DFT results

Within r²SCAN, tetragonal La2CoTiAsN3 [P4/nmm, tetragonal] (remark: the magnetic order is undecided) is found to have a net magnetization of 0.07 μB/atom. Within r2SCAN+rVV10, trigonal ZrWSe4 [P3, trigonal] (remark: the magnetic order is undecided) is found to have a net magnetization of 0.02 μB/atom. orthorhombic Hf2Mn4CuGa2C3 [Cmcm, orthorhombic] was studied in r²SCAN (remark: the magnetic order is undecided), where its net magnetization equals 0.00 μB/atom. Within r2SCAN+rVV10, ScIn3Se6 [R3m] is found to have a net magnetization of 0.00 μB/atom. Within r²SCAN, Sr6C [C2/m] (remark: the magnetic order is undecided) is found to have a net magnetization of 0.06 μB/atom. Within r²SCAN, rhombohedral GeNbO4 [R-3m, rhombohedral] (remark: the magnetic order is undecided) is found to have a net magnetization of 0.00 μB/atom. rhombohedral MgSiN2 [R-3m, rhombohedral] was studied in GGA-PBEsol, where its net magnetization equals 0.00 μB/atom. Within r²SCAN, rhombohedral Ru2O3 [R-3c, rhombohedral] is found to have a net magnetization of 0.00 μB/atom.